Calculated properties

1. Ni2In-type CoMnGe, (10-10) plane strained biaxially by +2.4%: DFT-HSE06 (remark: without LO-TO splitting) top zone-centre optical mode 254 cm^-1
2. rhombohedral RhNaF6 (space group R-3), (0001) plane strained biaxially by -1.6%: DFT-PBEsol (remark: without LO-TO splitting) top zone-centre optical mode 642 cm^-1